Calculated properties

According to r²SCAN, Pt substituting for Al in Nb2AlC MAX phase (P63/mmc) (1 in 8) has a lattice constant a of 3.112 Å, a lattice constant c of 13.93 Å, a mean distance from the doped site to its 12 nearest neighbours of 2.996 Å and a change in volume per atom of 0.291 %.
At the r²SCAN level, Sr2Zn4AlSn3 (P-4m2, tetragonal) shows a lattice constant a of 4.492 Å, a lattice constant c of 11.48 Å, a density of 5.878 g/cm³, a mean distance to the nearest neighbour of 2.836 Å and a mean distance from Sr to its 16 nearest neighbours of 3.542 Å.
At the r²SCAN+D3(BJ) level, ordered Sb2Se1.5Te1.5 (Cm, monoclinic) shows a lattice constant a of 20.22 Å, a lattice constant b of 4.152 Å, a lattice constant c of 7.189 Å, a density of 6.135 g/cm³, a mean distance to the nearest neighbour of 2.914 Å and a β of the conventional cell of 96.88 °.
According to r²SCAN+rVV10, Sn4PtSe10 (P-3m1, trigonal) has a lattice constant a of 3.803 Å and a lattice constant c of 30.23 Å.
According to r²SCAN+D3(BJ), ordered ZrS0.4Se1.6 (P-1, triclinic) has a lattice constant a of 3.767 Å, a lattice constant b of 7.185 Å and a lattice constant c of 14.40 Å.
According to r²SCAN, the P_N defect (site 3 of 4) in V2W3CN4 (Amm2, orthorhombic) (1 of 20 replaced) has a lattice constant a of 2.790 Å, a lattice constant b of 2.858 Å, a lattice constant c of 24.53 Å, a mean distance from the doped site to its 6 nearest neighbours of 2.257 Å and a change in volume per atom of 1.729 %.
According to HSE06, the Se_N defect (site 3 of 3) in Mg2LaNbN4 (Pmn2_1, orthorhombic) (1 of 16 replaced) has a lattice constant a of 7.350 Å, a lattice constant b of 6.075 Å, a lattice constant c of 5.577 Å, a mean distance from the doped site to its 3 nearest neighbours of 2.498 Å and a change in volume per atom of 4.182 %.
According to r²SCAN, PtCu3 (Pm-3m) has a lattice constant a of 3.689 Å, a density of 12.76 g/cm³, a mean distance to the nearest neighbour of 2.608 Å and a shortest distance between two atoms of 2.608 Å. Measurements on it find a = 3.682 Å (ordered Cu3Au type).
At the r²SCAN level, SrHfPt (P4/nmm, tetragonal) shows a lattice constant a of 4.690 Å, a lattice constant c of 7.405 Å, a density of 9.403 g/cm³, a mean distance to the nearest neighbour of 2.922 Å and a shortest distance between two atoms of 2.679 Å.
According to r²SCAN, the Cr_Al defect in Co2AlSi2 (P-3m1, trigonal) (1 of 6 replaced) has a lattice constant a of 3.901 Å, a lattice constant c of 4.585 Å, a mean distance from the doped site to its 6 nearest neighbours of 2.396 Å and a change in volume per atom of 0.466 %.
At the r²SCAN+D3(BJ) level, the In_Sn defect (site 1 of 2) in ZrSn3Se8 (P2/m, monoclinic) (1 of 9 replaced) shows a lattice constant a of 8.924 Å, a lattice constant b of 3.814 Å, a lattice constant c of 9.191 Å, a mean distance from the doped site to its 6 nearest neighbours of 2.751 Å and a change in volume per atom of -1.132 %.
According to r²SCAN, Ba substituting for La (6-fold site) in La4Ti3O12 (R-3) (1 in 12) has a lattice constant a of 5.576 Å, a lattice constant c of 26.38 Å and a change in volume per atom of 1.127 %.